Computed values

r2SCAN predicts that an ordered alloy with Zn substituting for 1 of 16 Ge atoms in Ge (Fd-3m, No. 227) (neutral Ge15Zn cell of symmetry F-43m, in shear on (111) along [11-2], other stresses relaxed) has a distance between the Ge-Zn neighbours that the load stretches most (at 38.5% shear strain) of 2.564 Å.